First-principles data

zinc-blende AlN; HSE06@PBE; calculated energy band gap 4.61 eV [measured: band gap = 5.34 eV (zinc blende, indirect)]
Sb4Se3Te3 (No. 12); DFT (PBEsol); volume per atom 28.9 Å3/atom
Ni2GeSi (No. 26), (010) face, 5.7 Å slab; MACE-MPA-0 (machine-learned potential); surface energy 1.85 J/m^2
B2 MnZn (Pm-3m), neutral Zn vacancy, 32-atom cell; DFT (PBE); mean outward displacement of first-shell atoms from the defect site -0.123 angstrom; largest displacement magnitude among host-lattice atoms 0.123 angstrom
HfSSe (No. 156), 2D form, 2L; r2SCAN meta-GGA; hole eff. mass (directional harmonic avg.) 0.227 m_0
Ga3AlN2P2 (No. 8), (010) face, 8.8 Å slab; DFT-LDA (remark: doubtful: it includes the strain energy of another functional's geometry); surface energy 1.01 J/m^2
CoNiGeSi (No. 4); SevenNet-0 (machine-learned potential); ΔH_f -0.38 eV atom⁻¹
Cu4InGa3O8 (No. 10), Pd(Cu) center (site 2 of 2), 12.5% Pd substitution; DFT (PBEsol); total spin magnetic moment of the cell 0.907 Bohr magnetons; highest spin moment of any atom 0.253 Bohr magnetons
HfZr2N3 (No. 8); r2SCAN meta-GGA; near-Fermi-level density of states (DOS, window half-width ≈ 0.4 eV) 0.245 states/eV per atom
GaAl2Sb2As (Imm2), (100) surface, 6.4 Å film; PBE+D3; IP 4.88 eV
WMoS4 (No. 187), ε_biaxial = +2%, strain plane (0001); PBE+D3(BJ); a-axis length 3.213 angstrom; c 12.02 angstrom
K2TaNbO6 (P4/mmm), neutral O vacancy (next to 2 Ta), 30-atom cell; DFT (PBEsol); mean outward displacement of first-shell atoms from the defect site 0.135 angstrom; largest displacement magnitude among host-lattice atoms 0.140 angstrom
Si3CO8 (No. 5); DFT (PBEsol); mean separation ⟨d⟩ between silicon and its 4 closest neighbors 1.626 angstrom; mean separation ⟨d⟩ between carbon and its 4 closest neighbors 1.388 angstrom
Sb2S3 (Pnma); HSE06 hybrid DFT; calculated direct band gap 1.725 eV [measured: smallest direct gap = 1.72 eV (single crystal, optical absorption)]
MnNbP2 (No. 164); DFT (PBE); calculated energy band gap 0.00 eV
LiZnSb (No. 186), (11-20) face, 8.7 Å slab; DFT-LDA; mean distance to the closest neighbouring atom 2.616 angstrom; z_max − z_min of the slab's atomic positions 6.796 angstrom; minimum interatomic distance 2.551 angstrom